Ag4ClI3 (P3m1) was studied in DFT (LDA), where its mean electron effective mass equals 0.20 m_e.
Experiment gives Si3N4 (amorphous) an electron mass of 0.5 m_e (film, approximate value). β-Si3N4 (-1.5% biaxial strain in the (10-10) plane) was studied in GFN1-xTB (tight binding), where its mean electron effective mass equals 1.23 m_e.
Cd2Mg2S3Se (Cm) was studied in DFT (PBEsol), where its mean electron effective mass equals 0.17 m_e.
Within DFT (r2SCAN), cadmium mercury zinc telluride (Cd2Hg2ZnTe5) (R3m) is found to have a mean electron effective mass of 0.04 m_e.
Within DFT (PBEsol), TaNbSb2O10 (Pm) (+2.4% biaxial strain in the (001) plane) is found to have a mean electron effective mass of 0.38 m_e.
Ba6SiGeO10 (I-42m) was studied in DFT (PBEsol), where its mean electron effective mass equals 0.49 m_e.
Within DFT (LDA), tantalum nitride (Ta3N5) (Imm2) (+3% biaxial strain in the (001) plane) is found to have a mean electron effective mass of 0.40 m_e.
magnesium titanium oxide (MgTiO3) (I4/mcm) was studied in AM05 (remark: doubtful), where its mean electron effective mass equals 0.77 m_e.
Within DFT (PBEsol), zinc tantalum oxide (Zn2Ta2O7) (Fd-3m) is found to have a mean electron effective mass of 0.28 m_e.
cadmium zinc telluride (Cd5ZnTe6) (P3m1) (+1.5% biaxial strain in the (11-20) plane) was studied in DFT (LDA), where its mean electron effective mass equals 0.06 m_e.
As measured, SiO2 (amorphous) has an electron mass of 0.5 m_e (film, tunnelling effective mass, thermally grown thin oxide, Fowler-Nordheim tunnelling). orthorhombic tridymite (SiO2) (C2221) (+2% biaxial strain in the (001) plane) was studied in SCAN, where its mean electron effective mass equals 0.55 m_e.
BeGeF4 (Pnma) was studied in DFT (LDA), where its mean electron effective mass equals 1.01 m_e.
Within DFT (PBE), SbY3O6 (R3) (remark: doubtful) is found to have a mean electron effective mass of 1.68 m_e.
Within PW91, hafnium zirconium oxide (HfZr3O8) (P-4m2) (-0.8% biaxial strain in the (001) plane) is found to have a mean electron effective mass of 0.89 m_e.
potassium molybdenum chloride (K3Mo2Cl9) (P63/mmc) was studied in DFT (PBE), where its mean electron effective mass equals 2.31 m_e.
Within GLLB-SC, B2O3 (R-3c) is found to have a mean electron effective mass of 0.84 m_e.
Within DFT (LDA), scandium indium gallium nitride (Sc2InGaN4) (Pmm2) (+1% biaxial strain in the (001) plane, other dimensions held) is found to have a mean electron effective mass of 0.36 m_e.
tungsten molybdenum oxide (W3MoO12) (Amm2) was studied in DFT (PBEsol) (remark: doubtful), where its mean electron effective mass equals 0.23 m_e.
Within DFT (PBE), potassium sodium iodide (K2Na3I5) (I4/mmm) is found to have a mean electron effective mass of 0.30 m_e.
indium gallium aluminum nitride (InGaAl2N4) (P-4m2) was studied in AM05, where its mean electron effective mass equals 0.21 m_e.
Within DFT (PBEsol), Ba2Zr6BCl17 (I4/m) (+2.4% biaxial strain in the (110) plane) is found to have a mean electron effective mass of 1.62 m_e.
indium gallium oxide (InGaO3) (Cm) (+1.6% uniaxial strain along [001], other dimensions held) was studied in DFT (PBE), where its mean electron effective mass equals 0.18 m_e.
Within DFT (PBEsol), ZrSi2O6 (C222) (on the lattice of GeSi2O6) is found to have a mean electron effective mass of 0.75 m_e.
yttrium aluminum indium nitride (YAl3InN5) (Imm2) was studied in SCAN, where its mean electron effective mass equals 0.47 m_e.
Ba2SiGeF12 (C2/m) was studied in BLYP, where its mean electron effective mass equals 1.14 m_e.
Within DFT (PBEsol), Pb2STe (R-3m) is found to have a mean electron effective mass of 0.12 m_e.
Within DFT (LDA), chromium oxide (Cr2O3) (R-3c) is found to have a mean electron effective mass of 6.22 m_e.
SnSi4C5 (I-4m2) (-0.75% biaxial strain in the (100) plane) was studied in DFT (PBE) (remark: doubtful), where its mean electron effective mass equals 0.30 m_e.
scandium gallium indium nitride (Sc2GaIn3N6) (Cm) (-3% biaxial strain in the (100) plane) was studied in DFT (PBEsol), where its mean electron effective mass equals 0.20 m_e.
sodium lanthanum sulfide (NaLaS2) (R-3m) (on the lattice of NaLuS2) was studied in revPBE, where its mean electron effective mass equals 0.53 m_e.
Na2GaAlO4 (Pc) was studied in DFT (r2SCAN), where its mean electron effective mass equals 0.41 m_e.
lithium copper indium sulfide (LiCuIn2S4) (I-4) was studied in DFT (r2SCAN), where its mean electron effective mass equals 0.19 m_e.